## gas-phase dissociative ionization e⁻ + TeMe(NHtBu) → Te(NHtBu) + CH3⁺ + 2 e⁻
CCSD(T)//ωB97X-D3(BJ) results
remark: not checked against measurements
thermochemical threshold at 0 K: 11.96 eV

## rocksalt PbSe, Te_Se center, each chemical potential set to the energy per atom of the pure element
r2SCAN+rVV10 with HSE06 band edges results
remark: not checked against measurements
defect formation energy E^f for a mid-gap Fermi level: 0.50 eV
thermodynamically stable charge state at EF = E_VBM + Eg/2: 0.00 e

## cubic Y₂O₃, vanadium interstitial, at the energy minimum of the migration path
r2SCAN results
remark: the supercell may bias an open shell's anisotropy; not checked against measurements
lowest principal value of the defect elastic dipole, q = +2, Fermi energy at the valence-band maximum (expansion positive): 4.8 eV
elastic dipole P_mid (intermediate eigenvalue, positive for outward expansion of the crystal), charge +2, EF = VBM: 4.8 eV
highest principal component of the elastic dipole tensor, P_max (charge state +2, Fermi level at the valence band maximum, positive for expansion of the host): 11.7 eV

## transition state of the gas-phase abstraction WH2Cp2 + O → WHCp2 + OH, along the triplet reaction path
ωB97X-D3(BJ) results
length of the breaking W–H bond: 1.72 Å
MBO of the breaking W–H bond: 0.65
r(O–H) for the bond being formed: 1.48 Å
Mayer bond order of the forming O-H bond: 0.28

## monoclinic HfO₂ (space group #14), P_O center, threefold-coordinated O site, charge state -1, P displaced off-site on relaxation, free-carrier scattering neglected, defect concentration 1×10²⁰ cm⁻³
HSE06 (partly with r2SCAN force constants) + T-matrix and Boltzmann transport results
remark: the same calculation in r2SCAN missed its lab check on dopants that give free carriers; the defect's scattering is probably a little low; the host's anharmonic force constants fit less well than usual
⟨τph-def⁻¹⟩ at 1.5 THz (IFC perturbation only): 5.8 ns⁻¹
⟨τph-def⁻¹⟩ at 2 THz (IFC perturbation only): 36 ns⁻¹
⟨τph-def⁻¹⟩ at 3 THz (IFC perturbation only): 83 ns⁻¹
⟨τph-def⁻¹⟩ at 4 THz (IFC perturbation only): 81 ns⁻¹
⟨τph-def⁻¹⟩ at 6 THz (IFC perturbation only): 130 ns⁻¹
⟨τph-def⁻¹⟩ at 8 THz (IFC perturbation only): 130 ns⁻¹

## 2H-AlN, Se_N center, net spin moment: 0 μB for charge +1, 1 μB for charge 0
HSE06 results
remark: such energies were too low in their lab check
optical ionization energy (vertical) for electron detrapping from charge 0: 1.75 eV
vertical transition energy for radiative hole capture, initial charge state 0: 3.84 eV

## hydroxylated α-Al2O3(0001), with 15.3 bridging OH per nm², reaction O-H* + Al2Me6 → O-Al2Me5* + CH4 (first ligand exchange), 1.37 nm² cell
transition-state theory on HSE06-D3(BJ)//r2SCAN+rVV10 results
remark: r2SCAN+rVV10 missed its lab check on barriers; a lower path may exist
log10 of the first-order rate constant in s⁻¹ for barrier crossing from the adsorbed state at 100 °C: 3.1
log10 of the first-order rate constant in s⁻¹ for barrier crossing from the adsorbed state at 200 °C: 5.2
log10 of the first-order rate constant in s⁻¹ for barrier crossing from the adsorbed state at 300 °C: 6.6
log10 of the first-order rate constant in s⁻¹ for barrier crossing from the adsorbed state at 400 °C: 7.6

## H₃O⁺-assisted hydrolysis of GaCl₂(H₂O)–SbH₂ (a cluster mimicking GaSb) at the Ga–Sb bond in water, 3 additional explicit water molecules, 1 M etchant, hydrolysis
ωB97M-V/SMD//B3LYP-D4 results
remark: this method missed its lab check; the vibrations don't confirm a saddle; includes the metal's uptake of water; the metal may hold too few waters
electronic energy ΔE of the second TS (rupture of the Ga–Sb bond) measured from the separated reactants: -10.7 kJ mol⁻¹

## the reaction CH3CH2OH* → CH3CHOH* + H* on Ir(111) precovered with 2.9 CH2CHCH2 per nm², 1.03 nm² cell
rev-vdW-DF2 results
remark: this method missed its lab check on clean surfaces' barriers
activation energy from the adsorbed reactant: 0.84 eV
Ea of the reverse step, with the products adsorbed apart as the reference: 1.08 eV

## amorphous In-Ga-Zn oxide (In:Ga:Zn = 3:2:1), O atom (neighbours Ga at 1.88 Å (which has 4 O), Ga at 2.02 Å (5 O), In at 2.28 Å (6 O), In at 2.49 Å (6 O)), defect-free, quenched sample 3, 1 eV broadening, energy scale calibrated to ZnO's measured peak
r2SCAN with half a core hole results
remark: not checked against measurements; a learned potential made the glass
oxygen K-edge photoabsorption cross section at peak 1 of 4: 1.44 Mb
oxygen K-edge photoabsorption cross section at peak 2 of 4: 1.04 Mb
O K-edge NEXAFS cross section at the 3rd of 4 maxima: 0.78 Mb
oxygen K-edge X-ray absorption cross section at peak 4 of 4: 0.80 Mb

## chlorine-passivated Si₀.₅Ge₀.₅(100)-2×1 surface with a single Cl bonded to every dimer atom, etch step (*Ge)(*Si)GeCl2 + HCl(g) → (*Ge)GeCl3 + *SiH (HCl breaking the Ge-Si back bond; once the site has reacted with 1 Cl2), the Ge atom with initial neighbours Cl 2.18 Å, Cl 2.27 Å, Si 2.44 Å, Ge 2.52 Å, cleaving its 2.44 Å bond, 1.22 nm² slab cell
RPBE//r2SCAN+rVV10 results
remark: not checked against measurements; includes the strain of a crowded layer; one random arrangement of the alloy
binding energy of the reactant to the surface (negative if bound): 0.04 eV
energy of reaction (infinitely separated reactants to product): 0.86 eV

## the aqueous equilibrium [Mn(H3SiO4)(H2O)5]⁺ ⇌ [Mn(H3SiO4)(OH)(H2O)4] + H⁺, ligand, in any protonation state: silicate
PBE0-D3(BJ)/SMD//B3LYP-D4 with 12 explicit outer waters results
remark: the same calculation in ωB97M-V/SMD missed its lab check; the method's mean absolute error on like measurements is 2.2 log units
pK_a at 25 °C: 8.1

## HOCl + Ge(OH)(SiH₃)₃ reaction yielding HCl + Ge(OH)(SiH₃)₂(OSiH₃) in water, undissociated solutes at 1 mol L⁻¹ in pure water, no explicit solvent molecules
ωB97M-V/SMD//B3LYP-D4 results
remark: checked against only a few measurements
Gibbs free energy change for the reaction at 25 °C: -355.9 kJ mol⁻¹
electronic energy change of the reaction: -360.9 kJ mol⁻¹

## a-In–Ga–Zn–O with cation ratio In:Ga:Zn = 2:1:2, O atom (neighbours Zn at 2.01 Å (which has 4 O), In at 2.10 Å (4 O), In at 2.23 Å (5 O), In at 2.28 Å (6 O)), no defects, quench #6
r2SCAN ΔSCF results
remark: not checked against measurements; a learned potential made the glass
XPS chemical shift ΔEb of the O 1s level relative to its mean in the defect-free film: 0.23 eV

## a-In–Ga–Zn–O with cation ratio In:Ga:Zn = 10:1:1, Ga atom (bonded to 4 O at 1.80 to 1.87 Å), no defects, quench #6
HSE06 on r2SCAN geometries results
remark: such values missed their lab check; a learned potential made the glass
gallium-71 quadrupolar coupling C_Q: 15.9 MHz

## the sublimation 1/3 Na3(C7H18NSi)3(s) → NaC7H18NSi(g) (C7H18NSi has SMILES CC(C)(C)[N-][Si](C)(C)C), molecular crystal, space group P-1, 2 formula units per primitive cell, an ordered model of a disordered crystal
r2SCAN-D4//rev-vdW-DF2 results
remark: the same calculation in rev-vdW-DF2 missed its lab check on differences between like compounds
E_sub (no ZPE or thermal corrections): 159.0 kJ mol⁻¹
sublimation enthalpy at 298 K from the static energy with a −2RT correction: 154.0 kJ mol⁻¹

## SiO2 on the polar faces of 4H-SiC, O atom (bonded to 3 Si at 1.74 to 1.81 Å; 4.7 Å from the defect's centre; 5.6 Å into the amorphous SiO2 from the interface at the C face (000-1) of 4H-SiC) at an O vacancy (charge +2; 2.5 Å into the amorphous SiO2 from the interface at the C face (000-1) of 4H-SiC) in a stack
r2SCAN ΔSCF on HSE06 geometries results
remark: atoms' shifts narrowly missed their lab check; one small model of the interface; atoms move off their sites; not converged with the cell's size
O 1s BE shift (reference: mean peak position inside the amorphous SiO₂, defect absent): 2.94 eV

## TiI₄ on Al-terminated Al₃Ti(110) with 17.9 Ti atoms per nm² preadsorbed, 1.4 nm² of surface per periodic cell
optB88-vdW//rev-vdW-DF2 results
remark: the same calculation in rev-vdW-DF2 missed its lab check on clean surfaces; the program warned about an electronic state; it may split as it lands
binding energy to the surface (negative if bound): -7.04 eV
ΔE_ads relative to the clean surface (positive = weaker adsorption): -4.62 eV

## wurtzite GaN (space group #186), Sc_Ga-V_Ga, charge -2, spin 1/2, about C1 symmetry, nucleus: Ga with 4 N at 1.95 Å, 3.49 Å from the atom with the most spin
HSE06 results
remark: the isotropic part lacks core polarization
gallium-69 hyperfine parameter along the principal axis of weakest coupling: -6.41 MHz
middle principal value of A(⁶⁹Ga) by magnitude: -7.64 MHz
largest-magnitude principal value of the ⁶⁹Ga hyperfine tensor: -7.99 MHz

## cubic InP (space group #216), Be_In-Sn_In, charge 0, Cs symmetry, local vibrational mode: the 6th highest of 6, in a phonon gap
r2SCAN results
squared amplitude of the normalized mass-weighted eigenvector on a P atom 2.32 Å from the defect Be: 0.42
proportion of the vibrational mode's kinetic energy localised on the beryllium of the defect: 0.13
higher of the kinetic energy distribution (KED) fractions for the 2 phosphorus atoms 2.26 Å from the defect's beryllium: 0.12
kinetic energy fraction of the mode localized on the smaller contributor of the 2 P neighbors at 2.26 Å from the defect Be: 0.08
kinetic energy fraction of the mode localized on a Sn atom near the defect: 0.02

## Cu3Pd (space group Pm-3m), cleavage on the (111) plane, L12 structure, cut between atomic planes 2.12 Å apart, with Cu and Pd outermost on both sides
r2SCAN results
cleavage stress σ at an opening of 0.15 Å (unrelaxed): 13.5 GPa
cleavage stress σ at an opening of 0.3 Å (unrelaxed): 20.0 GPa
cleavage stress σ at an opening of 0.45 Å (unrelaxed): 22.0 GPa
cleavage stress σ at an opening of 0.6 Å (unrelaxed): 21.5 GPa
cleavage stress σ at an opening of 0.8 Å (unrelaxed): 18.8 GPa
cleavage stress σ at an opening of 1.05 Å (unrelaxed): 14.9 GPa

## Sn at the coincidence interface of Mo(110) with Ti(0001), substituting on the most compressed Mo site, one solute atom per 1.05 nm², matched at 15:14 surface cells, rotated by 0.4°, Ti strained by 1.4% and -0.6%
r2SCAN results
remark: not checked against measurements; an idealized interface, with no sites tried inside the Ti; the partner has distorted; a lower, rearranged form isn't counted
E_seg relative to a substitutional site in bulk Mo (negative if bound): 0.20 eV

## amorphous Si2N2O with 1.7 NH2, 3.4 OH and 3.4 NH per nm², C atom (bonded to H, O and C, and to N of the surface) of intact adsorbed MeCHO, coverage 0.85 per nm²
HSE06 ΔSCF on r2SCAN+rVV10 geometries results
remark: its lab check passed, but had no case like this; one small patch, and a learned potential made the glass; the surface is metastable, as it has a lower form; at best metastable, as a reacted form is lower
C 1s core ionization energy (relative to the vacuum level of the surface with no adsorbate, calibrated using one experimental peak): 292.78 eV

## amorphous In-Ga-Zn oxide (In:Ga:Zn = 1:4:1), H atom (of a hydroxyl; nearest O at 0.983 and 1.86 Å; its O has Ga at 1.97 Å (which has 4 O), Ga at 1.97 Å (5 O)) at interstitial H (charge +1; as a hydroxyl; nearest metals Ga at 2.4 Å, Ga at 2.4 Å, Ga at 2.7 Å, In at 3.1 Å and Ga at 3.1 Å)
LAK on r2SCAN geometries results
remark: such values missed their lab check, which had only other elements; a learned potential made the glass
²H C_Q: 0.236 MHz
ηQ: 0.15